We ran DFT (r2SCAN) on monoclinic PbSe6Br2 (#12) and found that its high-frequency relative permittivity is 6.19. When orthorhombic digallium trisulfide (#36) is calculated with r2SCAN+rVV10, the mass density is 3.63 g/cm3, the energy relative to competing phases is 11 meV atom⁻¹ and the cohesive energy (E_coh) is 3.86 eV/atom. In experiments on Ga2S3 (Cc), the cohesive energy is 3.92 eV per atom (heats of formation). In experiments on Ga2S3 (hexagonal), the density is 3.7 g/cm³. We ran time-dependent r2SCAN on orthorhombic Rh2Tc (#63) and found that its main peak position of the TDDFT energy-loss function is 31.1 eV. We ran HSE06+D3 on orthorhombic ScCuBaTe3 (#63) and found that its net magnetization is 0.00 μB per atom. We ran DFT (r2SCAN) on BaLaCu2Sb2 (P-3m1) and found that its mass density is 6.64 g/cm3, its energy relative to competing phases is 57 meV atom⁻¹, its cohesive energy (E_coh) is 4.02 eV/atom and its total density of states (TDOS) at EF is 0.49 per eV per atom. When trigonal strontium zinc niobate (#164) is calculated with DD-r2SCANH with spin-orbit coupling, the calculated electronic band gap is 5.18 eV. When Tl3IF2 (P-3m1) is calculated with DFT (r2SCAN), the mass density is 7.94 g/cm3, the energy relative to competing phases is 79 meV atom⁻¹ and the cohesive energy (E_coh) is 2.97 eV/atom. We ran r2SCAN+U on rhombohedral CoNiF6 (#148) and found that its net magnetization is 0.38 μB per atom. We ran r2SCAN+rVV10 on orthorhombic AgRb2As (#63) and found that its mean atomic volume is 32.0 Å³/atom. We ran r2SCAN+rVV10 on RhTeCl (C2/m) and found that its mass density is 6.33 g/cm3, its energy relative to competing phases is -40 meV atom⁻¹ and its cohesive energy (E_coh) is 3.92 eV/atom. We ran r2SCAN+rVV10 on monoclinic Y2C2BrF (#12) and found that its formation energy from the elements is -1.77 eV/atom. When tetragonal BiLiS2 (#129) is calculated with r2SCAN+rVV10, the maximum eigenvalue of the hole effective-mass tensor is 1.47 m_0, the splitting between the top two valence bands at the VBM is 0.22 eV, the minimum interband spacing to the next-higher band over near-edge electron states is 0.00 eV and the closest approach in energy of the top valence band to the next lower band around the VBM is 0.00 eV. When orthorhombic Ir2Y3Ge3 (#63) is calculated with DFT (r2SCAN), the root-mean-square band velocity at EF is 4.37 10⁵ m/s. We ran PBEsol, at 300 K with vibrations on orthorhombic Co2GdB6 (#71) and found that its finite-temperature volume V at 300 K (DFT-PBEsol, vibrations included) is 8.80 Å³/atom. We ran DFT (r2SCAN) on monoclinic potassium pyrosulphate (#5) and found that its mass density is 2.33 g/cm3, its energy relative to competing phases is 23 meV atom⁻¹ and its cohesive energy (E_coh) is 4.28 eV/atom. Measurements on K2S2O7 (C2/c) find a density of 2.512 g/cm³ (298 K). When 1T-RhTe2 (P-3m1) is calculated with r2SCAN with the coupling to phonons, the electronic heat capacity coefficient γel (r2SCAN functional) is 7.53 mJ/(mol K²). When trigonal potassium silicofluoride (#164) is calculated with r2SCAN, of the electrons alone, at long wavelengths, the RI is 1.397 and the Δn is 0.011. Experiment gives K2SiF6 (I1_1 type, Fm-3m) a refractive index of 1.3391 (at 589 nm). We ran DFT (r2SCAN) on tetragonal AlLiRb2F6 (#139) and found that its formation energy from the elements is -3.44 eV/atom. We ran r2SCAN+rVV10 on tetragonal tetrapalladium sulfide (#114) and found that its mass density is 10.35 g/cm3, its energy relative to competing phases is -11 meV atom⁻¹, its cohesive energy (E_coh) is 4.40 eV/atom and its total density of states (TDOS) at EF is 0.48 per eV per atom. When it is measured, the density is 10.27 g/cm³ (single crystal, 298 K). We ran DFT (PBEsol) on KAu2Si2 (I4/mmm) and found that its net magnetization is 0.00 μB per atom. We ran DFT (r2SCAN) on SrRh2Bi2 (I4/mmm) (remark: the magnetic order is undecided) and found that its net magnetization is 0.19 μB per atom. When monoclinic ordered Sn0.5Ge0.5Te (#11) is calculated with r2SCAN+rVV10, the mean atomic volume is 30.4 Å³/atom. When BaCdTi2O6 (R3) is calculated with PBEsol, harmonic, the PBEsol frequency of the lowest zone-center optical mode (imaginary given as negative) is 92 cm-1, the highest zone-centre vibrational frequency in PBEsol neglecting LO–TO splitting is 776 cm-1, the lowest cell-doubling zone-boundary phonon frequency from PBEsol (imaginary frequencies given as negative) is 72 cm-1, the PBEsol frequency of the most unstable phonon mode (negative, or 0 if no mode is unstable) is 0 cm-1, the PBEsol highest phonon frequency ω_max is 781 cm-1 and the centroid of the PBEsol phonon density of states is 315 cm-1. When cubic PaGe (#225) is calculated with DFT (PBEsol), the square-wire resistivity ρ (w = 8 nm, T = 300 K) is 21.7 uOhm cm.